Computed values

Task: estimate the r2SCAN meta-GGA result for Y12Ni6Sn (Im-3).
Answer: yttrium electric field gradient (Vzz) -3.97 ×10²¹ V/m², electric field gradient asymmetry η at the yttrium nucleus 0.18, nickel electric field gradient (Vzz) -6.00 ×10²¹ V/m², electric field gradient asymmetry η at the nickel nucleus 0.89, magnitude of CQ(Ni) 23.5 MHz and frequency of the uppermost Ni NQR line 13.2 MHz

Q: What does r²SCAN+rVV10 give for TaOSe (P21/c)?
A: The tantalum electric field gradient (Vzz) is -13.5 ×10²¹ V/m², the electric field gradient asymmetry η at the tantalum nucleus is 0.85, the magnitude of CQ(Ta) is 1038 MHz, the frequency of the uppermost Ta NQR line is 205 MHz, the oxygen electric field gradient (Vzz) is 2.64 ×10²¹ V/m² and the electric field gradient asymmetry η at the oxygen nucleus is 0.42.

Task: estimate the r2SCAN meta-GGA result for TiVAl6 (P4/mmm).
Answer: titanium electric field gradient (Vzz) -0.15 ×10²¹ V/m², electric field gradient asymmetry η at the titanium nucleus 0.00, magnitude of CQ(Ti) 0.899 MHz, frequency of the uppermost Ti NQR line 0.193 MHz, vanadium electric field gradient (Vzz) 2.47 ×10²¹ V/m² and electric field gradient asymmetry η at the vanadium nucleus 0.00

Task: estimate the r2SCAN meta-GGA result for Chevrel phase CaMo6Se8.
Answer: calcium electric field gradient (Vzz) -3.09 ×10²¹ V/m², electric field gradient asymmetry η at the calcium nucleus 0.00, magnitude of CQ(Ca) 3.05 MHz, frequency of the uppermost Ca NQR line 0.653 MHz, molybdenum electric field gradient (Vzz) -2.98 ×10²¹ V/m² and electric field gradient asymmetry η at the molybdenum nucleus 0.73

Q: What does r2SCAN meta-GGA give for Ba2Ag4InGe3 (P-4m2)?
A: The barium electric field gradient (Vzz) is 3.54 ×10²¹ V/m², the electric field gradient asymmetry η at the barium nucleus is 0.63, the magnitude of CQ(Ba) is 20.2 MHz, the frequency of the uppermost Ba NQR line is 10.8 MHz, the indium electric field gradient (Vzz) is -8.84 ×10²¹ V/m² and the electric field gradient asymmetry η at the indium nucleus is 0.00.

Task: estimate the r²SCAN+rVV10 result for C22H14Br2N2 (Pnc2).
Answer: nitrogen electric field gradient (Vzz) -9.94 ×10²¹ V/m², electric field gradient asymmetry η at the nitrogen nucleus 0.36, magnitude of CQ(N) 4.91 MHz, frequency of the uppermost N NQR line 4.13 MHz, bromine electric field gradient (Vzz) 76.2 ×10²¹ V/m² and electric field gradient asymmetry η at the bromine nucleus 0.12

Q: What does r2SCAN meta-GGA give for CdIrAsO6 (P-31c)?
A: The oxygen electric field gradient (Vzz) is -9.73 ×10²¹ V/m², the electric field gradient asymmetry η at the oxygen nucleus is 0.58, the magnitude of CQ(O) is 6.03 MHz and the frequency of the uppermost O NQR line is 1.71 MHz.

Q: What does r²SCAN+rVV10 give for K2Cd2SeS2 (C2/m)?
A: The potassium electric field gradient (Vzz) is 2.79 ×10²¹ V/m², the electric field gradient asymmetry η at the potassium nucleus is 0.13, the magnitude of CQ(K) is 4.07 MHz, the frequency of the uppermost K NQR line is 2.04 MHz, the cadmium electric field gradient (Vzz) is 5.61 ×10²¹ V/m² and the electric field gradient asymmetry η at the cadmium nucleus is 0.29.

Q: What does r²SCAN+rVV10 give for CsLiYBr5 (C2/c)?
A: The cesium electric field gradient (Vzz) is 7.00 ×10²¹ V/m², the electric field gradient asymmetry η at the cesium nucleus is 0.48, the magnitude of CQ(Cs) is 0.581 MHz, the frequency of the uppermost Cs NQR line is 0.121 MHz, the lithium electric field gradient (Vzz) is -0.034 ×10²¹ V/m² and the electric field gradient asymmetry η at the lithium nucleus is 0.66.

Task: estimate the r2SCAN meta-GGA result for Ba3ScTa2O9 (P-3m1).
Answer: scandium electric field gradient (Vzz) -0.33 ×10²¹ V/m², electric field gradient asymmetry η at the scandium nucleus 0.00, magnitude of CQ(Sc) 1.75 MHz, frequency of the uppermost Sc NQR line 0.375 MHz, tantalum electric field gradient (Vzz) 1.10 ×10²¹ V/m² and electric field gradient asymmetry η at the tantalum nucleus 0.00

Task: estimate the r2SCAN meta-GGA result for Rb3ZnH5 (I4/mcm).
Answer: zinc electric field gradient (Vzz) -0.83 ×10²¹ V/m², electric field gradient asymmetry η at the zinc nucleus 0.00, magnitude of CQ(Zn) 2.45 MHz and frequency of the uppermost Zn NQR line 0.734 MHz

Task: estimate the r²SCAN+rVV10 result for Sn3S (Pmm2).
Answer: sulfur electric field gradient (Vzz) 3.33 ×10²¹ V/m², electric field gradient asymmetry η at the sulfur nucleus 0.22, magnitude of CQ(S) 5.59 MHz and frequency of the uppermost S NQR line 2.82 MHz

Q: What does r2SCAN meta-GGA give for Ra(BF4)Cl (Pmn21)?
A: The radium electric field gradient (Vzz) is -6.06 ×10²¹ V/m², the electric field gradient asymmetry η at the radium nucleus is 0.67, the boron electric field gradient (Vzz) is -0.18 ×10²¹ V/m², the electric field gradient asymmetry η at the boron nucleus is 0.54, the magnitude of CQ(B) is 0.176 MHz and the frequency of the uppermost B NQR line is 0.092 MHz.

Q: What does r2SCAN meta-GGA give for Sr3Ag2Al4 (C2/m)?
A: The silver electric field gradient (Vzz) is 7.53 ×10²¹ V/m² and the electric field gradient asymmetry η at the silver nucleus is 0.96.

Task: estimate the r2SCAN meta-GGA result for CuMgTi(PO4)3 (R3c).
Answer: copper electric field gradient (Vzz) 1.52 ×10²¹ V/m², electric field gradient asymmetry η at the copper nucleus 0.00, magnitude of CQ(Cu) 8.07 MHz, frequency of the uppermost Cu NQR line 4.03 MHz, magnesium electric field gradient (Vzz) -1.04 ×10²¹ V/m² and electric field gradient asymmetry η at the magnesium nucleus 0.00

Task: estimate the r2SCAN meta-GGA result for HfRh4Ga3 (P4/mmm).
Answer: hafnium electric field gradient (Vzz) -3.50 ×10²¹ V/m², electric field gradient asymmetry η at the hafnium nucleus 0.00, magnitude of CQ(Hf) 285 MHz, frequency of the uppermost Hf NQR line 61.1 MHz, rhodium electric field gradient (Vzz) -2.24 ×10²¹ V/m² and electric field gradient asymmetry η at the rhodium nucleus 0.28